First-principles data

Formula & System & Method & Remark & Result \\
\hline
fluorinated wurtzite ZnO(10-10), with 11.9 F per nm² & ligand transfer F* + Ga(CH3)3 → CH3* + GaF(CH3)2, which hands CH3 to a top Zn atom (originally bonded to 4 F and 1 O), 1.34 nm² cell & HSE06-D3(BJ)//r2SCAN+rVV10 & r2SCAN+rVV10 missed its lab check on barriers; a higher saddle may lie on the way; a lower path may exist; the barrier may be largely the molecule's release from another site; the surface is metastable, as it has a lower form & intrinsic activation energy (relative to the adsorbed reactant) 0.27 eV; energy of the transition state relative to the isolated reactants -0.50 eV; reverse barrier from the adsorbed products 0.59 eV; overall activation energy with desorption included, taken as the largest climb from any state to a later one 1.34 eV \\
amorphous InGaZnO4 & H atom (of a hydroxyl; nearest O at 0.996 and 1.80 Å; its O has Ga at 1.96 Å (which has 5 O), Zn at 2.12 Å (4 O), In at 2.40 Å (5 O)) at interstitial H (charge +1; as a hydroxyl; nearest metals Ga at 2.5 Å, Zn at 2.6 Å, Zn at 2.7 Å, In at 2.7 Å and Zn at 3.1 Å) & LAK on r2SCAN geometries & such values missed their lab check, which had only other elements; a learned potential made the glass & ²H quadrupole coupling constant C_Q 0.205 MHz; EFG tensor asymmetry 0.05 \\